First-principles data

CsZnH3 [P21/c] | r2SCAN meta-GGA | nearest neighbours (Zn–H): 1.60 Å | nearest neighbours (Cs–H): 3.10 Å
Na2InSnCl5 [Cmc21] | r²SCAN+rVV10 | electrons per atom (filled shells, In 5s): 1.9 | band centre from the valence band top (filled shells, In 5s): -2.15 eV | electrons per atom (filled shells, In 5p): 0.8 | electrons per atom (filled shells, Sn 5s): 1.9 | band centre from the valence band top (filled shells, Sn 5s): -5.04 eV | electrons per atom (filled shells, Sn 5p): 1.4
Mg3Si6As8 [P4332] | r2SCAN meta-GGA | mean Bader charge (Mg): 1.61 e | mean Bader charge (Si): 0.93 e | mean Bader charge (As): -1.30 e
Li2Tl2SeS3 [C2] | r2SCAN meta-GGA | energy above hull: 4 meV/atom | cohesive energy: 3.09 eV/atom | density: 5.04 g/cm³ | formation energy with spin-orbit coupling: -0.750 eV/atom